Relaxed structures from a DFT study of interstitial Ga at the 30° Shockley partial in Si (Fd-3m)

They can include metastable forms and reference structures, such as a clean host or a free molecule. Learned potentials proposed many of the starting structures, and made any amorphous part.

The defect in the dipole's cell (GaSi576, charge +1), relaxed in r2SCAN:
577
Lattice="20.5541 -18.8822 0.9265 19.5229 18.8822 -0.7957 0 0 15.3992" pbc="T T T"
Si 11.995 9.02 -0.317
Si 27.565 9.83 -0.266
Si 25.381 6.673 -0.179
Si 25.362 9.022 -0.185
Si 14.234 9.799 -0.201
Si 14.264 12.166 -0.181
Si 16.551 3.53 -0.085
Si 23.225 3.532 -0.074
Si 16.501 5.885 -0.15
Si 23.172 5.884 -0.126
Si 18.726 6.666 -0.123
Si 18.709 9.022 -0.137
Si 20.932 9.805 -0.133
Si 20.941 12.162 -0.104
Si 16.504 12.949 -0.112
Si 23.16 12.949 -0.131
Si 23.195 15.305 -0.065
Si 21.018 2.741 -0.047
Si 16.561 15.308 -0.037
Si 18.803 16.106 -0.013
Si 12.379 -0.411 0.14
Si 18.913 -0.398 0.082
Si 14.552 0.388 0.068
Si 21.117 0.387 0.06
Si 25.731 -2.743 0.234
Si 12.422 -2.778 0.266
Si 28.088 -6.659 0.404
Si 10.288 -6.033 0.435
Si 10.284 -3.725 0.436
Si 30.326 -3.443 0.443
Si 30.329 -5.842 0.514
Si 8.048 -6.722 0.555
Si 5.878 -2.772 0.671
Si 32.634 -2.687 0.806
Si 5.952 -0.392 0.849
Si 3.788 0.409 0.941
Si 39.555 -0.408 1.068
Si 37.366 0.401 1.117
Si 32.845 -0.282 1.201
Si 4.064 2.763 1.163
Si 6.332 3.527 1.243
Si 6.375 5.891 1.319
Si 33.13 3.624 1.422
Si 33.139 5.963 1.475
Si 8.625 6.641 1.519
Si 30.892 2.99 1.619
Si 28.697 6.727 1.606
Si 28.687 9.064 1.63
Si 10.877 9.823 1.581
Si 9.186 -0.624 1.717
Si 10.95 2.692 1.681
Si 13.137 5.875 1.682
Si 26.504 5.902 1.735
Si 15.36 9.025 1.739
Si 24.254 9.8 1.75
Si 13.174 3.513 1.762
Si 26.545 3.549 1.783
Si 19.843 5.88 1.811
Si 15.368 6.663 1.76
Si 22.06 6.664 1.8
Si 22.039 9.017 1.788
Si 17.591 9.806 1.785
Si 24.255 12.149 1.776
Si 17.611 12.165 1.815
Si 19.839 12.952 1.831
Si 28.805 -0.37 1.926
Si 24.474 0.394 1.937
Si 17.68 2.743 1.863
Si 24.348 2.748 1.85
Si 19.897 3.526 1.867
Si 19.89 15.309 1.903
Si 22.115 16.106 1.884
Si 15.596 -0.4 2.042
Si 22.269 -0.4 1.976
Si 11.246 0.367 2.037
Si 17.801 0.391 2.004
Si 17.965 -16.112 2.092
Si 20.191 -15.319 2.077
Si 20.239 -12.962 2.149
Si 20.173 -3.535 2.113
Si 15.724 -2.753 2.128
Si 22.389 -2.752 2.118
Si 22.468 -12.181 2.167
Si 15.828 -12.147 2.201
Si 15.823 -9.8 2.228
Si 22.481 -9.823 2.197
Si 18.04 -9.022 2.192
Si 24.714 -9.049 2.245
Si 18.015 -6.67 2.179
Si 24.696 -6.689 2.224
Si 13.57 -5.903 2.242
Si 20.232 -5.889 2.17
Si 13.526 -3.551 2.192
Si 26.818 -3.554 2.213
Si 30.859 0.736 2.2
Si 11.387 -9.061 2.347
Si 26.929 -5.913 2.303
Si 9.169 -2.883 2.328
Si 29.05 -2.765 2.302
Si 29.198 -9.859 2.404
Si 11.375 -6.723 2.371
Si 31.455 -6.679 2.468
Si 6.942 -5.954 2.5
Si 6.961 -3.616 2.546
Si 33.704 -5.926 2.663
Si 33.762 -3.564 2.745
Si 7.256 0.365 2.697
Si 36.024 -2.772 2.829
Ga 31.327 -1.669 2.882
Si 2.718 -0.407 2.86
Si 0.528 0.398 2.912
Si 36.282 -0.415 3.03
Si 34.113 0.385 3.126
Si 7.477 2.705 3.151
Si 34.194 2.769 3.309
Si 32.029 6.723 3.422
Si 9.748 3.43 3.537
Si 9.753 5.821 3.479
Si 29.784 6.048 3.547
Si 11.995 9.021 3.538
Si 29.784 3.742 3.551
Si 11.989 6.641 3.58
Si 27.581 9.815 3.584
Si 14.318 2.734 3.729
Si 27.653 2.775 3.708
Si 16.496 5.881 3.701
Si 23.182 5.884 3.722
Si 18.721 6.664 3.728
Si 25.392 6.676 3.669
Si 18.708 9.021 3.712
Si 25.368 9.026 3.664
Si 14.233 9.806 3.653
Si 20.931 9.806 3.716
Si 14.26 12.175 3.68
Si 20.947 12.163 3.744
Si 16.501 12.949 3.744
Si 23.169 12.951 3.717
Si 27.692 0.406 3.837
Si 21.026 2.742 3.801
Si 16.544 3.524 3.767
Si 23.233 3.53 3.774
Si 16.559 15.308 3.826
Si 23.217 15.308 3.78
Si 18.795 16.106 3.843
Si 18.955 -0.396 3.919
Si 25.518 -0.397 3.911
Si 14.439 0.385 3.949
Si 21.159 0.39 3.899
Si 21.275 -16.116 3.995
Si 16.882 -15.313 4.041
Si 23.517 -15.325 4.021
Si 19.054 -2.749 4.028
Si 12.226 -0.429 4.047
Si 16.916 -12.955 4.109
Si 23.571 -12.968 4.096
Si 19.137 -12.172 4.084
Si 19.143 -9.815 4.114
Si 21.367 -9.035 4.119
Si 21.346 -6.678 4.105
Si 16.903 -5.89 4.105
Si 23.572 -5.901 4.135
Si 16.846 -3.538 4.053
Si 23.509 -3.544 4.07
Si 12.415 -2.774 4.123
Si 25.725 -2.744 4.119
Si 25.813 -12.199 4.162
Si 12.509 -9.828 4.243
Si 25.832 -9.835 4.185
Si 14.714 -9.024 4.163
Si 14.692 -6.676 4.155
Si 28.072 -9.068 4.303
Si 28.065 -6.695 4.26
Si 10.244 -5.912 4.292
Si 10.225 -3.552 4.299
Si 8.045 -6.722 4.407
Si 30.32 -5.954 4.382
Si 30.288 -3.597 4.379
Si 5.919 -2.791 4.513
Si 6.133 -0.43 4.636
Si 32.659 -2.821 4.739
Si 3.925 0.391 4.744
Si 30.939 0.647 4.702
Si 32.98 -0.423 5.04
Si 39.489 -0.407 4.954
Si 37.294 0.398 5.017
Si 4.083 2.754 5.002
Si 6.346 3.516 5.077
Si 6.383 5.883 5.162
Si 33.143 3.628 5.255
Si 33.143 5.964 5.324
Si 30.942 2.896 5.378
Si 8.63 6.637 5.367
Si 10.88 9.811 5.445
Si 10.922 2.679 5.546
Si 13.128 5.864 5.537
Si 28.692 6.734 5.51
Si 28.686 9.069 5.506
Si 13.159 3.497 5.617
Si 26.541 3.549 5.636
Si 26.499 5.902 5.592
Si 15.362 6.656 5.61
Si 22.061 6.664 5.646
Si 15.359 9.018 5.588
Si 22.038 9.016 5.636
Si 17.591 9.801 5.635
Si 24.253 9.798 5.599
Si 24.25 12.146 5.63
Si 28.994 -0.355 5.678
Si 17.685 2.744 5.709
Si 24.344 2.747 5.708
Si 19.9 3.527 5.714
Si 19.845 5.881 5.658
Si 17.615 12.16 5.663
Si 19.844 12.95 5.677
Si 19.9 15.307 5.747
Si 22.126 16.107 5.724
Si 15.632 -0.401 5.846
Si 17.828 0.392 5.824
Si 24.442 0.393 5.834
Si 20.182 -15.318 5.934
Si 22.245 -0.402 5.855
Si 17.953 -16.115 5.953
Si 20.234 -12.961 6.003
Si 22.464 -12.175 6.02
Si 15.83 -12.148 6.048
Si 22.483 -9.816 6.048
Si 18.039 -9.023 6.044
Si 18.012 -6.671 6.034
Si 20.229 -5.891 6.023
Si 13.533 -3.554 6.041
Si 20.169 -3.537 5.967
Si 15.73 -2.754 5.97
Si 22.383 -2.754 5.976
Si 11.09 0.348 5.987
Si 15.824 -9.801 6.079
Si 24.718 -9.038 6.098
Si 24.709 -6.674 6.075
Si 13.576 -5.906 6.085
Si 26.902 -3.516 6.073
Si 11.388 -9.063 6.173
Si 11.379 -6.727 6.171
Si 26.944 -5.886 6.155
Si 29.136 -2.688 6.171
Si 29.199 -9.865 6.257
Si 9.143 -2.872 6.305
Si 31.457 -6.697 6.352
Si 6.936 -5.957 6.354
Si 6.943 -3.62 6.425
Si 33.702 -5.933 6.537
Si 7.092 0.394 6.65
Si 33.786 -3.572 6.684
Si 36.025 -2.766 6.693
Si 2.777 -0.405 6.654
Si 0.584 0.399 6.718
Si 36.153 -0.399 6.932
Si 9.142 -0.621 6.96
Si 33.947 0.43 7.049
Si 7.449 2.722 7.022
Si 34.163 2.793 7.167
Si 9.746 5.824 7.335
Si 32.03 6.724 7.271
Si 9.733 3.437 7.394
Si 29.847 3.554 7.383
Si 29.83 5.916 7.385
Si 11.987 6.636 7.436
Si 11.998 9.011 7.395
Si 27.565 9.831 7.435
Si 16.501 5.885 7.55
Si 25.381 6.672 7.522
Si 25.362 9.021 7.514
Si 14.238 9.793 7.506
Si 14.269 12.158 7.536
Si 27.852 0.417 7.627
Si 14.331 2.734 7.575
Si 27.661 2.764 7.551
Si 16.551 3.529 7.615
Si 23.226 3.531 7.626
Si 23.172 5.884 7.573
Si 18.726 6.665 7.577
Si 18.709 9.021 7.563
Si 20.932 9.805 7.566
Si 20.942 12.161 7.596
Si 16.507 12.947 7.59
Si 23.16 12.949 7.568
Si 23.196 15.305 7.635
Si 25.637 -0.397 7.728
Si 21.018 2.741 7.652
Si 16.577 15.306 7.674
Si 18.814 16.106 7.689
Si 21.289 -16.115 7.838
Si 12.379 -0.411 7.84
Si 18.913 -0.398 7.781
Si 14.551 0.388 7.767
Si 21.118 0.387 7.76
Si 16.866 -15.313 7.898
Si 23.53 -15.324 7.861
Si 23.58 -12.965 7.939
Si 19.132 -12.172 7.936
Si 16.838 -3.537 7.905
Si 23.524 -3.537 7.916
Si 19.045 -2.751 7.88
Si 16.91 -12.955 7.962
Si 25.823 -12.196 8.006
Si 19.144 -9.815 7.964
Si 25.843 -9.827 8.032
Si 14.707 -9.03 8.014
Si 21.368 -9.033 7.97
Si 14.681 -6.68 8.008
Si 21.351 -6.675 7.954
Si 16.892 -5.89 7.957
Si 23.577 -5.895 7.984
Si 12.421 -2.778 7.965
Si 25.748 -2.746 7.959
Si 12.493 -9.813 8.094
Si 28.086 -6.666 8.109
Si 10.287 -6.032 8.134
Si 10.283 -3.725 8.135
Si 28.082 -9.047 8.152
Si 30.322 -5.846 8.216
Si 30.333 -3.453 8.163
Si 8.047 -6.721 8.255
Si 5.878 -2.771 8.37
Si 5.953 -0.391 8.546
Si 32.6 -2.716 8.551
Si 3.789 0.41 8.637
Si 39.554 -0.408 8.765
Si 37.364 0.4 8.816
Si 4.065 2.764 8.861
Si 6.333 3.529 8.943
Si 32.819 -0.371 8.979
Si 6.377 5.893 9.019
Si 33.115 3.617 9.131
Si 33.134 5.955 9.177
Si 8.626 6.644 9.22
Si 30.908 2.88 9.348
Si 28.698 6.724 9.306
Si 28.687 9.062 9.329
Si 10.876 9.834 9.285
Si 9.185 -0.624 9.416
Si 10.95 2.692 9.381
Si 13.139 5.872 9.386
Si 26.505 5.898 9.433
Si 15.363 9.019 9.443
Si 24.253 9.8 9.449
Si 24.349 2.746 9.549
Si 13.175 3.51 9.464
Si 26.547 3.544 9.482
Si 19.843 5.88 9.51
Si 15.37 6.659 9.462
Si 22.059 6.664 9.499
Si 22.038 9.017 9.487
Si 17.593 9.805 9.486
Si 24.254 12.149 9.475
Si 17.613 12.164 9.517
Si 19.841 12.951 9.531
Si 28.833 -0.378 9.639
Si 24.478 0.392 9.635
Si 17.68 2.742 9.562
Si 19.896 3.526 9.566
Si 19.897 15.308 9.605
Si 22.119 16.107 9.585
Si 15.596 -0.4 9.741
Si 22.273 -0.401 9.675
Si 11.246 0.366 9.737
Si 17.801 0.39 9.703
Si 17.968 -16.113 9.794
Si 20.193 -15.318 9.777
Si 20.24 -12.961 9.849
Si 20.174 -3.536 9.813
Si 15.723 -2.753 9.827
Si 22.39 -2.753 9.819
Si 15.823 -12.153 9.902
Si 22.47 -12.178 9.867
Si 15.822 -9.804 9.928
Si 22.485 -9.819 9.897
Si 18.038 -9.024 9.892
Si 24.718 -9.042 9.945
Si 18.014 -6.672 9.879
Si 24.706 -6.68 9.924
Si 13.569 -5.903 9.941
Si 20.231 -5.89 9.87
Si 13.525 -3.551 9.891
Si 26.9 -3.529 9.921
Si 11.386 -9.059 10.046
Si 26.938 -5.892 10.004
Si 9.169 -2.883 10.027
Si 29.124 -2.704 10.011
Si 30.89 0.619 9.959
Si 29.201 -9.856 10.105
Si 11.374 -6.722 10.07
Si 31.452 -6.665 10.173
Si 6.941 -5.951 10.199
Si 6.96 -3.614 10.246
Si 33.701 -5.911 10.367
Si 33.753 -3.546 10.448
Si 7.255 0.365 10.396
Si 36.019 -2.773 10.522
Si 2.722 -0.407 10.556
Si 0.534 0.401 10.606
Si 36.294 -0.417 10.734
Si 34.132 0.39 10.817
Si 7.477 2.706 10.851
Si 34.203 2.771 11.001
Si 32.026 6.727 11.118
Si 9.748 3.431 11.237
Si 29.79 3.725 11.236
Si 9.753 5.822 11.179
Si 29.787 6.033 11.239
Si 11.994 9.026 11.237
Si 11.988 6.644 11.281
Si 27.578 9.819 11.28
Si 14.319 2.732 11.429
Si 27.653 2.773 11.408
Si 16.497 5.878 11.402
Si 23.181 5.884 11.42
Si 18.722 6.663 11.428
Si 25.391 6.676 11.366
Si 18.709 9.02 11.413
Si 25.368 9.026 11.362
Si 14.234 9.806 11.352
Si 20.932 9.806 11.416
Si 14.259 12.175 11.375
Si 20.948 12.163 11.445
Si 16.5 12.951 11.443
Si 23.169 12.951 11.417
Si 27.693 0.406 11.531
Si 21.025 2.742 11.499
Si 16.545 3.522 11.468
Si 23.232 3.53 11.471
Si 16.557 15.311 11.518
Si 23.218 15.308 11.482
Si 18.796 16.106 11.54
Si 18.955 -0.396 11.618
Si 25.522 -0.398 11.61
Si 14.439 0.384 11.649
Si 21.159 0.39 11.596
Si 21.279 -16.114 11.694
Si 16.887 -15.309 11.741
Si 23.521 -15.321 11.72
Si 19.051 -2.749 11.725
Si 12.226 -0.429 11.747
Si 16.919 -12.953 11.808
Si 23.576 -12.962 11.795
Si 19.139 -12.17 11.783
Si 19.145 -9.813 11.813
Si 21.369 -9.033 11.818
Si 21.348 -6.677 11.803
Si 16.902 -5.89 11.804
Si 23.574 -5.898 11.832
Si 16.845 -3.539 11.751
Si 23.52 -3.543 11.765
Si 12.414 -2.774 11.822
Si 25.74 -2.745 11.804
Si 25.819 -12.188 11.861
Si 12.507 -9.825 11.941
Si 25.843 -9.821 11.884
Si 14.713 -9.024 11.862
Si 14.692 -6.676 11.854
Si 28.083 -9.043 12.002
Si 28.091 -6.663 11.955
Si 10.244 -5.911 11.991
Si 10.224 -3.551 11.999
Si 30.345 -3.455 11.997
Si 8.044 -6.719 12.105
Si 30.33 -5.844 12.057
Si 5.919 -2.79 12.214
Si 6.132 -0.429 12.336
Si 32.63 -2.73 12.36
Si 3.925 0.392 12.444
Si 30.938 0.619 12.415
Si 32.99 -0.397 12.707
Si 39.507 -0.408 12.65
Si 37.319 0.401 12.708
Si 4.084 2.756 12.702
Si 6.347 3.518 12.777
Si 33.133 3.631 12.94
Si 6.385 5.887 12.86
Si 33.139 5.965 13.017
Si 30.936 2.874 13.062
Si 8.631 6.643 13.065
Si 10.875 9.836 13.135
Si 10.922 2.679 13.245
Si 13.128 5.864 13.235
Si 28.688 6.741 13.194
Si 28.684 9.073 13.199
Si 13.159 3.497 13.316
Si 26.536 3.552 13.329
Si 26.497 5.905 13.29
Si 15.362 6.655 13.31
Si 22.062 6.664 13.345
Si 15.359 9.018 13.286
Si 22.039 9.016 13.336
Si 17.591 9.802 13.334
Si 24.253 9.798 13.298
Si 24.251 12.146 13.329
Si 28.988 -0.353 13.381
Si 17.685 2.743 13.409
Si 24.34 2.749 13.406
Si 19.9 3.527 13.414
Si 19.846 5.881 13.358
Si 17.614 12.161 13.361
Si 19.843 12.951 13.377
Si 19.896 15.308 13.446
Si 22.124 16.107 13.425
Si 15.632 -0.401 13.546
Si 17.828 0.392 13.524
Si 24.437 0.395 13.527
Si 17.961 -16.111 13.649
Si 20.188 -15.315 13.632
Si 22.242 -0.401 13.553
Si 20.238 -12.958 13.702
Si 22.467 -12.173 13.719
Si 15.828 -12.148 13.746
Si 22.486 -9.814 13.747
Si 18.039 -9.023 13.742
Si 18.012 -6.671 13.732
Si 20.228 -5.891 13.721
Si 13.532 -3.554 13.74
Si 20.167 -3.537 13.663
Si 15.729 -2.754 13.669
Si 22.38 -2.754 13.666
Si 11.089 0.347 13.687
Si 15.823 -9.801 13.777
Si 24.72 -9.035 13.796
Si 24.712 -6.672 13.772
Si 13.575 -5.906 13.784
Si 26.947 -5.881 13.848
Si 26.91 -3.514 13.762
Si 29.143 -2.683 13.835
Si 11.387 -9.062 13.871
Si 11.378 -6.726 13.871
Si 29.201 -9.856 13.953
Si 31.447 -6.661 14.022
Si 9.144 -2.873 14.006
Si 6.936 -5.957 14.054
Si 6.944 -3.62 14.125
Si 33.695 -5.913 14.221
Si 33.753 -3.546 14.277
Si 36.008 -2.764 14.377
Si 2.78 -0.405 14.356
Si 0.588 0.399 14.42
Si 7.091 0.394 14.35
Si 36.187 -0.401 14.619
Si 9.141 -0.621 14.661
Si 34.004 0.46 14.672
Si 7.448 2.723 14.721
Si 34.174 2.815 14.845
Si 29.83 3.584 15.042
Si 9.745 5.826 15.032
Si 32.03 6.725 14.967
Si 9.732 3.438 15.093
Si 29.822 5.936 15.072
Si 11.985 6.641 15.13
Si 27.653 2.776 15.248
Si 27.835 0.428 15.307
Si 14.332 2.734 15.274
Si 25.625 -0.392 15.427
Si 21.291 -16.115 15.538
Si 16.876 -15.302 15.593
Si 23.531 -15.323 15.561
Si 23.581 -12.964 15.638
Si 19.136 -12.168 15.634
Si 16.838 -3.537 15.604
Si 23.512 -3.539 15.608
Si 19.046 -2.751 15.578
Si 16.914 -12.947 15.659
Si 25.825 -12.195 15.705
Si 19.146 -9.812 15.663
Si 25.844 -9.825 15.731
Si 14.708 -9.028 15.713
Si 21.37 -9.032 15.668
Si 14.682 -6.679 15.707
Si 21.351 -6.675 15.652
Si 16.893 -5.89 15.656
Si 23.577 -5.896 15.679
Si 12.494 -9.812 15.792
Si 28.085 -9.043 15.85
